Relaxed structures from a DFT study of the N vacancy at the perfect basal screw dislocation in GaN (P63mc)

They can include metastable forms and reference structures, such as a clean host or a free molecule. Learned potentials proposed many of the starting structures, and made any amorphous part.

The defect in the dipole's cell (Ga288N287, charge +2, net moment 1 μB), relaxed in r2SCAN:
575
Lattice="16.6421 -15.5336 1.5917 16.5744 15.5336 -1.592 0 0 12.7345" pbc="T T T"
N 23.264 7.466 -0.657
Ga 10.366 8.078 -0.638
Ga 23.246 5.536 -0.527
N 12.207 7.451 -0.482
Ga 21.421 8.106 -0.499
N 21.435 10.051 -0.488
Ga 12.212 10.664 -0.504
N 21.423 4.879 -0.374
Ga 12.221 5.497 -0.419
N 17.741 7.456 -0.401
Ga 15.9 8.088 -0.4
N 15.902 10.04 -0.412
Ga 17.741 10.679 -0.399
N 15.909 4.862 -0.309
Ga 17.74 5.507 -0.313
N 17.734 12.63 -0.33
Ga 15.899 13.262 -0.314
N 12.206 2.263 -0.182
Ga 21.349 2.935 -0.184
N 17.731 2.271 -0.124
Ga 15.893 2.912 -0.139
N 15.929 -0.32 0.141
Ga 17.755 0.323 0.118
N 21.438 -0.326 0.217
Ga 12.24 0.319 0.184
N 3.855 2.273 0.202
Ga 29.725 2.922 0.188
N 17.765 -2.907 0.324
Ga 15.926 -2.269 0.302
Ga 23.234 0.331 0.31
N 12.244 -2.918 0.394
Ga 21.449 -2.282 0.419
N 10.429 -0.322 0.381
N 25.952 2.248 0.397
Ga 10.412 -2.263 0.538
Ga 23.301 -4.86 0.647
N 23.294 -2.896 0.615
Ga 7.61 2.902 0.557
N 7.612 4.852 0.606
N 10.401 -5.498 0.664
Ga 26.029 5.53 0.689
N 27.012 -5.496 0.917
Ga 6.699 -4.838 0.95
N 9.429 7.441 0.939
Ga 24.195 8.113 0.914
N 6.691 -2.889 0.97
Ga 27.021 -2.276 1.024
N 24.211 4.862 1.033
Ga 9.443 5.485 0.959
N 27.024 -0.321 1.137
N 20.501 7.465 1.109
Ga 13.138 8.08 1.116
N 13.141 10.033 1.091
Ga 20.504 10.685 1.12
N 28.851 -2.915 1.175
Ga 4.855 -2.267 1.175
N 9.393 2.25 1.244
Ga 24.173 2.919 1.15
N 13.15 4.858 1.197
Ga 20.489 5.522 1.218
N 14.979 7.451 1.192
Ga 18.658 8.097 1.185
N 18.666 10.045 1.185
Ga 14.981 10.668 1.181
Ga 6.645 0.352 1.316
N 18.662 4.869 1.289
Ga 14.984 5.499 1.269
N 14.977 12.621 1.262
Ga 18.662 13.267 1.27
N 4.837 -0.318 1.386
N 32.526 -0.319 1.426
Ga 28.84 0.315 1.372
N 20.452 2.269 1.431
Ga 13.137 2.91 1.401
Ga 1.146 0.325 1.466
N 14.973 2.269 1.468
Ga 18.627 2.92 1.458
N 14.97 -13.267 1.705
Ga 18.677 -12.615 1.744
N 18.678 -0.323 1.739
Ga 14.998 0.32 1.716
N 13.175 -0.323 1.792
Ga 20.493 0.329 1.76
N 28.79 2.26 1.764
Ga 4.793 2.924 1.834
N 18.692 -10.665 1.909
Ga 15.016 -10.029 1.923
N 15.006 -2.91 1.91
Ga 18.682 -2.274 1.911
N 13.172 -10.674 1.994
Ga 20.531 -10.026 1.994
N 15.002 -8.083 1.995
Ga 18.689 -7.444 2.007
N 18.691 -5.493 1.999
Ga 15.006 -4.857 1.997
N 20.523 -2.909 2.009
Ga 13.168 -2.27 1.96
N 24.283 -0.312 2.01
Ga 9.445 0.322 1.964
N 6.588 2.243 2.021
Ga 26.984 2.926 1.988
N 20.528 -8.076 2.09
Ga 13.168 -7.437 2.071
N 13.167 -5.496 2.083
Ga 20.53 -4.864 2.068
N 9.463 -2.902 2.172
Ga 24.24 -2.271 2.214
N 26.99 4.856 2.214
Ga 6.661 5.482 2.186
N 9.456 -8.071 2.259
Ga 24.233 -7.459 2.292
N 24.239 -5.498 2.256
Ga 9.471 -4.847 2.27
N 7.632 -5.479 2.523
Ga 26.077 -4.87 2.495
N 23.266 7.452 2.524
Ga 10.368 8.069 2.542
N 26.067 -2.91 2.567
Ga 7.64 -2.25 2.552
N 10.39 4.851 2.593
Ga 23.257 5.508 2.633
N 12.209 7.446 2.701
Ga 21.426 8.102 2.687
N 21.435 10.05 2.697
Ga 12.215 10.652 2.677
N 3.923 -2.899 2.767
Ga 29.786 -2.283 2.793
N 7.685 -0.308 2.759
Ga 26.047 0.303 2.753
N 23.186 2.242 2.815
Ga 10.379 2.906 2.834
N 21.427 4.875 2.804
Ga 12.222 5.494 2.765
N 17.742 7.455 2.785
Ga 15.901 8.086 2.784
N 15.905 10.036 2.772
Ga 17.744 10.677 2.786
N 29.782 -0.328 2.941
N 15.907 4.861 2.876
Ga 17.739 5.507 2.875
N 17.741 12.627 2.855
Ga 15.907 13.257 2.868
N 2.075 -0.317 3.032
Ga 3.902 0.339 3.024
Ga 31.613 0.314 3.039
N 12.207 2.264 3.004
Ga 15.889 2.912 3.05
Ga 21.382 2.928 2.977
N 17.723 2.27 3.071
N 17.745 -13.263 3.31
Ga 15.919 -12.621 3.316
N 15.924 -0.321 3.327
Ga 17.748 0.322 3.306
N 21.442 -0.327 3.394
Ga 12.24 0.319 3.369
N 3.857 2.273 3.384
Ga 29.751 2.91 3.36
N 15.931 -10.675 3.498
Ga 17.771 -10.029 3.506
N 17.763 -2.908 3.51
Ga 15.923 -2.27 3.487
Ga 23.243 0.337 3.459
N 21.459 -10.66 3.587
Ga 12.252 -10.024 3.615
N 17.765 -8.08 3.591
Ga 15.928 -7.443 3.587
N 15.927 -5.496 3.59
Ga 17.766 -4.859 3.582
N 12.244 -2.916 3.579
Ga 21.45 -2.283 3.598
N 10.429 -0.321 3.566
N 25.98 2.236 3.55
N 12.235 -8.082 3.668
Ga 21.46 -7.452 3.696
N 21.463 -5.496 3.675
Ga 12.243 -4.858 3.682
Ga 10.412 -2.263 3.723
Ga 7.609 2.903 3.742
Ga 10.399 -7.435 3.834
Ga 23.3 -4.865 3.824
N 23.293 -2.903 3.793
N 7.612 4.854 3.79
Ga 26.043 5.5 3.848
N 23.298 -8.096 3.862
N 10.402 -5.493 3.851
N 27.016 -5.509 4.096
Ga 6.698 -4.836 4.137
Ga 9.444 5.485 4.144
N 9.431 7.442 4.124
Ga 24.2 8.098 4.092
N 6.69 -2.887 4.155
Ga 27.026 -2.297 4.188
N 24.22 4.852 4.206
N 27.045 -0.343 4.314
Ga 24.201 2.909 4.272
N 20.504 7.46 4.293
Ga 13.14 8.073 4.299
N 13.146 10.024 4.273
Ga 20.505 10.683 4.305
N 28.857 -2.928 4.358
Ga 4.854 -2.266 4.361
N 9.392 2.251 4.428
N 13.151 4.858 4.384
Ga 20.497 5.515 4.397
N 14.981 7.448 4.377
Ga 18.662 8.094 4.37
N 18.667 10.043 4.371
Ga 14.986 10.662 4.365
N 14.988 12.614 4.444
Ga 28.861 0.296 4.548
Ga 6.644 0.352 4.5
N 18.669 4.866 4.473
Ga 14.986 5.497 4.455
Ga 18.662 13.265 4.457
N 4.835 -0.317 4.571
N 32.542 -0.325 4.611
Ga 1.156 0.323 4.649
N 20.475 2.268 4.608
Ga 13.138 2.91 4.588
Ga 18.645 2.918 4.639
N 14.974 2.269 4.659
N 14.997 -13.271 4.894
Ga 18.679 -12.615 4.924
N 18.683 -0.322 4.921
Ga 14.999 0.321 4.903
Ga 20.5 0.329 4.937
N 28.814 2.244 4.945
N 13.175 -0.322 4.978
Ga 4.792 2.923 5.019
N 18.692 -10.666 5.091
Ga 15.016 -10.031 5.104
N 15.006 -2.911 5.096
Ga 13.168 -2.269 5.145
Ga 18.683 -2.274 5.093
Ga 9.444 0.323 5.148
Ga 27.003 2.903 5.092
N 13.175 -10.682 5.177
Ga 20.531 -10.027 5.177
N 15.003 -8.085 5.179
Ga 18.689 -7.444 5.19
N 18.691 -5.494 5.182
Ga 15.006 -4.859 5.182
Ga 20.529 -4.866 5.25
N 20.523 -2.911 5.189
N 24.292 -0.326 5.184
N 6.587 2.244 5.205
N 20.528 -8.077 5.273
Ga 13.168 -7.444 5.252
N 13.168 -5.501 5.267
N 9.462 -8.091 5.44
N 24.236 -5.508 5.436
N 9.462 -2.903 5.357
Ga 24.239 -2.285 5.386
N 26.994 4.83 5.395
Ga 6.66 5.484 5.372
Ga 24.231 -7.466 5.473
Ga 9.47 -4.848 5.455
N 7.634 -5.488 5.705
Ga 26.074 -4.892 5.668
N 26.064 -2.937 5.731
Ga 7.64 -2.25 5.737
N 23.271 7.443 5.706
Ga 10.366 8.074 5.73
N 10.389 4.853 5.778
Ga 23.266 5.497 5.803
N 7.685 -0.308 5.944
Ga 26.056 0.27 5.887
N 12.208 7.451 5.887
Ga 21.431 8.096 5.869
N 21.438 10.044 5.881
Ga 12.227 10.637 5.862
N 3.924 -2.901 5.952
Ga 29.8 -2.297 5.969
N 23.216 2.239 6.003
Ga 10.379 2.908 6.018
N 21.437 4.87 5.987
Ga 12.221 5.496 5.95
N 17.744 7.452 5.97
Ga 15.903 8.084 5.97
N 15.904 10.035 5.959
Ga 17.744 10.676 5.971
N 17.738 12.627 6.041
N 29.805 -0.341 6.118
N 15.913 4.86 6.062
Ga 17.746 5.503 6.059
Ga 15.903 13.255 6.057
N 2.074 -0.318 6.222
Ga 3.902 0.338 6.211
Ga 31.631 0.307 6.219
N 12.206 2.264 6.188
Ga 15.901 2.911 6.235
Ga 21.408 2.924 6.153
N 17.742 2.27 6.258
N 17.76 -13.265 6.495
Ga 15.939 -12.622 6.496
N 15.931 -0.32 6.512
Ga 17.758 0.322 6.491
Ga 29.793 2.905 6.514
N 21.448 -0.331 6.573
Ga 12.239 0.319 6.553
Ga 23.242 0.335 6.615
N 3.856 2.273 6.572
N 15.933 -10.676 6.681
Ga 17.774 -10.028 6.69
N 17.767 -2.907 6.695
Ga 15.926 -2.27 6.671
N 10.429 -0.321 6.75
N 26 2.206 6.741
N 21.459 -10.659 6.772
Ga 12.255 -10.033 6.793
N 17.766 -8.08 6.776
Ga 15.929 -7.444 6.77
N 15.929 -5.497 6.775
Ga 17.767 -4.858 6.767
N 12.244 -2.919 6.763
Ga 21.447 -2.286 6.777
N 12.236 -8.092 6.852
Ga 21.458 -7.453 6.88
N 21.46 -5.498 6.859
Ga 12.242 -4.862 6.864
Ga 10.412 -2.263 6.907
Ga 7.609 2.903 6.926
N 23.298 -8.092 7.049
Ga 10.401 -7.445 7.012
N 10.402 -5.501 7.034
Ga 23.298 -4.878 7.002
N 23.287 -2.916 6.964
N 7.612 4.854 6.974
Ga 26.036 5.498 7.018
N 27.013 -5.495 7.287
Ga 6.7 -4.842 7.318
N 6.691 -2.891 7.339
Ga 27.051 -2.373 7.324
Ga 9.443 5.488 7.328
N 9.43 7.446 7.309
Ga 24.201 8.094 7.272
N 27.091 -0.415 7.411
N 24.225 4.848 7.39
N 28.878 -2.946 7.538
Ga 4.855 -2.268 7.545
Ga 24.231 2.907 7.462
N 20.508 7.454 7.476
Ga 13.139 8.077 7.488
N 13.142 10.03 7.469
Ga 20.507 10.682 7.487
N 9.391 2.251 7.611
N 13.151 4.86 7.567
Ga 14.986 5.498 7.638
Ga 20.507 5.509 7.58
N 14.979 7.449 7.561
Ga 18.665 8.092 7.553
N 18.668 10.041 7.555
Ga 14.983 10.665 7.551
N 14.975 12.619 7.633
Ga 18.661 13.265 7.641
Ga 28.886 0.271 7.715
Ga 6.644 0.352 7.684
N 18.679 4.863 7.659
N 4.836 -0.318 7.755
N 32.532 -0.325 7.807
Ga 1.15 0.323 7.839
N 14.974 2.269 7.838
N 20.518 2.266 7.8
Ga 13.138 2.911 7.77
Ga 18.668 2.914 7.826
N 15.021 -13.278 8.075
Ga 18.678 -12.616 8.114
N 18.698 -0.319 8.106
Ga 15 0.321 8.085
Ga 20.522 0.324 8.128
N 28.864 2.22 8.113
Ga 27.145 2.946 8.071
N 13.176 -0.323 8.16
Ga 4.793 2.924 8.204
N 18.692 -10.667 8.277
Ga 15.021 -10.032 8.288
N 15.006 -2.912 8.279
Ga 13.168 -2.27 8.327
Ga 18.688 -2.272 8.278
Ga 9.444 0.323 8.331
N 13.176 -10.692 8.361
Ga 20.531 -10.027 8.362
N 15.003 -8.087 8.363
Ga 13.167 -7.446 8.433
Ga 18.69 -7.443 8.374
N 18.694 -5.492 8.367
Ga 15.006 -4.859 8.365
Ga 20.533 -4.862 8.437
N 20.532 -2.904 8.378
N 24.264 -0.355 8.362
N 6.588 2.244 8.389
N 20.528 -8.077 8.459
N 13.167 -5.504 8.45
N 9.463 -2.905 8.54
N 9.467 -8.101 8.623
N 24.24 -5.489 8.625
Ga 9.471 -4.849 8.637
Ga 24.202 -2.33 8.567
N 26.987 4.787 8.58
Ga 6.661 5.486 8.555
Ga 24.233 -7.456 8.66
N 7.636 -5.493 8.888
Ga 26.078 -4.871 8.865
N 26.072 -2.877 8.923
Ga 7.64 -2.251 8.92
N 23.272 7.444 8.888
Ga 10.365 8.079 8.914
Ga 26.064 -0.094 8.953
N 10.389 4.853 8.961
Ga 23.27 5.503 8.985
Ga 12.211 10.66 9.048
N 3.923 -2.902 9.136
N 7.685 -0.309 9.127
Ga 12.221 5.497 9.133
N 12.205 7.452 9.071
Ga 21.43 8.098 9.051
N 15.903 10.038 9.143
N 21.438 10.045 9.064
Ga 29.786 -2.29 9.162
N 23.345 2.25 9.248
Ga 10.379 2.908 9.2
N 15.912 4.861 9.243
N 21.449 4.861 9.175
Ga 17.744 5.504 9.239
N 17.743 7.453 9.151
Ga 15.901 8.087 9.153
Ga 17.743 10.677 9.153
N 17.734 12.628 9.223
Ga 15.9 13.26 9.24
N 29.768 -0.332 9.321
N 2.074 -0.318 9.407
Ga 3.901 0.338 9.395
Ga 31.607 0.313 9.413
N 12.206 2.264 9.37
N 17.737 2.269 9.429
Ga 15.898 2.912 9.413
Ga 21.44 2.918 9.35
N 17.751 -13.265 9.685
Ga 15.927 -12.624 9.695
N 15.932 -0.32 9.693
Ga 12.24 0.319 9.736
Ga 17.759 0.322 9.671
Ga 29.739 2.921 9.748
N 21.48 -0.313 9.764
N 3.856 2.273 9.755
N 15.932 -10.677 9.868
Ga 17.773 -10.029 9.875
Ga 17.768 -4.857 9.95
N 12.244 -2.918 9.946
N 17.767 -2.906 9.877
Ga 15.926 -2.269 9.854
N 10.429 -0.322 9.932
Ga 23.299 0.332 9.864
N 21.46 -10.658 9.956
Ga 12.269 -10.029 9.982
N 12.232 -8.095 10.035
N 17.765 -8.08 9.959
Ga 15.929 -7.443 9.953
N 15.929 -5.496 9.957
N 21.465 -5.495 10.044
Ga 12.242 -4.859 10.046
Ga 21.454 -2.274 9.97
Ga 21.459 -7.451 10.064
Ga 10.412 -2.263 10.089
Ga 7.609 2.903 10.109
N 23.299 -8.089 10.231
Ga 10.398 -7.441 10.197
N 10.402 -5.5 10.216
Ga 23.3 -4.868 10.202
N 23.295 -2.903 10.172
N 7.612 4.854 10.157
Ga 26.04 5.495 10.224
N 27.009 -5.49 10.471
Ga 6.701 -4.842 10.501
N 6.691 -2.892 10.521
Ga 9.443 5.488 10.511
N 9.43 7.445 10.491
Ga 24.199 8.096 10.457
Ga 27.02 -2.295 10.579
N 26.973 -0.247 10.643
N 24.208 4.883 10.599
N 13.137 10.038 10.644
N 28.843 -2.907 10.728
Ga 4.855 -2.268 10.727
N 13.15 4.86 10.749
N 14.977 7.452 10.743
N 20.505 7.458 10.656
Ga 13.137 8.083 10.669
Ga 18.662 8.094 10.735
N 18.667 10.043 10.737
Ga 14.978 10.672 10.733
Ga 20.505 10.685 10.669
N 9.392 2.25 10.794
Ga 24.07 2.984 10.845
N 18.672 4.866 10.838
Ga 14.984 5.5 10.819
Ga 20.5 5.514 10.761
N 14.968 12.626 10.813
Ga 18.66 13.267 10.822
N 4.837 -0.318 10.938
Ga 28.823 0.331 10.906
Ga 6.644 0.352 10.867
N 32.528 -0.321 10.987
Ga 1.147 0.324 11.021
N 14.973 2.269 11.018
N 20.49 2.272 10.965
Ga 13.138 2.911 10.952
Ga 18.65 2.918 10.997
N 14.981 -13.271 11.271
Ga 18.678 -12.615 11.299
N 13.176 -0.323 11.342
N 18.694 -0.318 11.286
Ga 15 0.321 11.266
Ga 20.516 0.331 11.305
N 28.716 2.278 11.299
Ga 4.793 2.924 11.387
N 13.174 -10.678 11.55
N 18.692 -10.666 11.461
Ga 15.021 -10.029 11.473
Ga 20.532 -10.026 11.546
N 15.002 -8.084 11.545
N 18.693 -5.492 11.55
Ga 15.007 -4.857 11.547
N 15.006 -2.91 11.461
Ga 13.168 -2.27 11.51
Ga 18.687 -2.271 11.461
Ga 9.444 0.323 11.514
N 20.529 -8.076 11.642
Ga 13.169 -7.439 11.618
Ga 18.69 -7.443 11.558
N 13.168 -5.499 11.631
Ga 20.531 -4.862 11.619
N 20.528 -2.905 11.558
N 24.275 -0.301 11.579
N 6.588 2.243 11.572
Ga 26.945 3.007 11.643
N 9.463 -2.904 11.723
Ga 6.661 5.485 11.738
N 9.464 -8.101 11.799
Ga 24.233 -7.456 11.845
N 24.241 -5.494 11.811
Ga 9.471 -4.848 11.82
Ga 24.234 -2.266 11.772
N 26.994 4.908 11.788
N 7.635 -5.491 12.072
Ga 26.076 -4.864 12.051
N 26.066 -2.891 12.122
Ga 7.64 -2.25 12.102
N 10.39 4.852 12.143
N 3.922 -2.9 12.318
Ga 29.779 -2.27 12.348
N 7.686 -0.308 12.309
Ga 26.018 0.328 12.321
N 23.15 2.25 12.429
Ga 10.379 2.907 12.384
N 29.753 -0.309 12.483
N 2.074 -0.317 12.586
Ga 3.901 0.339 12.577
Ga 31.597 0.317 12.588
N 17.746 -13.263 12.866
Ga 15.922 -12.62 12.874
N 15.931 -10.673 13.051
N 21.46 -10.659 13.139
Ga 17.773 -10.028 13.058
N 17.765 -8.079 13.142
Ga 15.928 -7.442 13.138
N 15.928 -5.495 13.141
Ga 17.767 -4.858 13.133
Ga 12.267 -10.007 13.168
N 12.238 -8.073 13.218
Ga 21.46 -7.449 13.247
N 21.465 -5.492 13.226
Ga 12.242 -4.861 13.23
N 23.298 -8.092 13.414
Ga 10.396 -7.442 13.381
